SOGGA gives Ag2CuAlSe4 [I-4] a density of electronic states g(E) within roughly 0.4 eV on either side of the Fermi level of 0.616 states/eV per atom.
DFT (r2SCAN) gives a (10-10)-oriented film of Ca2Ag (with a thickness of about 7 Å) a density of electronic states g(E) within roughly 0.2 eV on either side of the Fermi level of 0.842 states/eV per atom.
HSEsol gives Ti-site Mn in tetragonal Ti2Rh [I4/mmm] (on 1 of 18 sublattice sites) a density of electronic states g(E) within roughly 0.4 eV on either side of the Fermi level of 0.375 states/eV per atom, a spin polarisation in the vicinity of the Fermi level of 10.26 % and a largest atomic spin magnetic moment of 4.052 μB.
HSE06+D3(BJ) gives In-site Sn (site 1 of 5) in triclinic ordered In0.625Ga0.375Te0.25Se0.75 [P1] (on 1 of 10 sublattice sites) (remark: doubtful: it includes the strain energy of another functional's geometry) a substitutional energy of 1.41 eV.
MACE-MPA-0 (machine-learned potential) gives the monoclinic La2AgP2O(110) surface [C2/m] (4.0 Å thick) an E_surf of 0.78 J m⁻².
hybrid DFT (HSE06) predicts that a neutral As vacancy (site 1 of 2) in orthorhombic ordered In0.5Al0.5P0.25As0.75 [Amm2] (vs. pure elements, 32 atoms/cell) (remark: doubtful: it includes the strain energy of another functional's geometry) has an E_f of 3.58 eV.
PBE0 predicts that trigonal In3AlGa2As3Sb3 [P31m] has an average volume per atom of 28.5 Å³ per atom.
DFT (r2SCAN) predicts that Ga-site Zn in orthorhombic RuPdGaAl [Pmmm] (on 1 of 8 sublattice sites) has a density of electronic states g(E) within roughly 0.4 eV on either side of the Fermi level of 0.246 states/eV per atom.